LiBaUN3 (space group P21/m, No. 11)
functional: r2SCAN meta-GGA
electron effective mass m*: 6.50 mₑ

Cs2TlVSe4 (space group I-42m, No. 121)
functional: r2SCAN+rVV10
electron effective mass m*: 1.70 mₑ

Ac2PuO6 (space group Pnnm)
functional: r2SCAN meta-GGA
electron effective mass m*: 6.80 mₑ

Li5AgS3 (space group C2/c)
functional: r2SCAN meta-GGA
electron effective mass m*: 0.37 mₑ

RbCoSbF6 (space group P3, No. 143)
functional: r2SCAN+U
electron effective mass m*: 22.00 mₑ

GdAgO2 (space group P63/mmc, No. 194)
functional: r2SCAN meta-GGA
electron effective mass m*: 0.66 mₑ

Tl2TcI2Cl4 (space group C2/m)
functional: r2SCAN+rVV10
electron effective mass m*: 1.80 mₑ

C14H20Cl2N2Na2O7S2 (space group C2)
functional: r2SCAN+rVV10
electron effective mass m*: 7.00 mₑ

Ca2MgTeO6 (space group C2/m, No. 12)
functional: r2SCAN meta-GGA
electron effective mass m*: 0.56 mₑ

CmSeI (space group Pmmn, No. 59)
functional: r2SCAN+rVV10
electron effective mass m*: 4.50 mₑ

C16H8Cl2N6NiO4 (space group P-1)
functional: r2SCAN+rVV10
electron effective mass m*: 5.60 mₑ

Na2CaPuCl8 (space group P2/m, No. 10)
functional: r2SCAN+rVV10
electron effective mass m*: 12.00 mₑ

NaSrInF6 (space group P-31c, No. 163)
functional: r2SCAN meta-GGA
electron effective mass m*: 0.62 mₑ

KCdSbBr6 (space group P312, No. 149)
functional: r2SCAN+rVV10
electron effective mass m*: 1.00 mₑ

CoReO4 (space group Cmmm)
functional: r2SCAN+U
electron effective mass m*: 1.10 mₑ

Fe2PdCl8 (space group C2/m, No. 12)
functional: r2SCAN+U+rVV10
electron effective mass m*: 29.00 mₑ

Ca3NF3 (space group Pm-3m)
functional: r2SCAN meta-GGA
electron effective mass m*: 0.52 mₑ

CsLi2BaCl5 (space group P4/mmm, No. 123)
functional: r2SCAN+rVV10
electron effective mass m*: 0.94 mₑ

NpO2Br2 (space group I4/mmm)
functional: r2SCAN+rVV10
electron effective mass m*: 2.30 mₑ

Rb2OsBr6 (space group I4/mmm)
functional: r2SCAN+rVV10
electron effective mass m*: 6.40 mₑ

C6H10INO2 (space group P-1, No. 2)
functional: r2SCAN+rVV10
electron effective mass m*: 4.40 mₑ

TlCaSCl (space group R3m, No. 160)
functional: r2SCAN+rVV10
electron effective mass m*: 1.20 mₑ

Hg3GeTe2F6 (space group C2/m, No. 12)
functional: r2SCAN+rVV10
electron effective mass m*: 0.44 mₑ

RbTlBe2F6 (space group Imma, No. 74)
functional: r2SCAN meta-GGA
electron effective mass m*: 0.90 mₑ

Rb2Zn(SeO3)2 (space group R-3m)
functional: r2SCAN meta-GGA
electron effective mass m*: 0.59 mₑ

Cs2PbTa6Cl18 (space group R-3, No. 148)
functional: r2SCAN meta-GGA
electron effective mass m*: 12.00 mₑ

Rb2CeBiSe4 (space group P2/m, No. 10)
functional: r2SCAN+rVV10
electron effective mass m*: 0.41 mₑ

Ba5Hf2N6 (space group P-1, No. 2)
functional: r2SCAN meta-GGA
electron effective mass m*: 0.59 mₑ

FeP4O12 (space group P21, No. 4)
functional: r2SCAN+U
electron effective mass m*: 22.00 mₑ

MgZrTeO6 (space group P-31c, No. 163)
functional: r2SCAN meta-GGA
electron effective mass m*: 0.77 mₑ

LuGa(BO3)2 (space group R-3, No. 148)
functional: r2SCAN meta-GGA
electron effective mass m*: 0.62 mₑ

Ca2Fe2N3 (space group C2/m, No. 12)
functional: r2SCAN meta-GGA
electron effective mass m*: 1.90 mₑ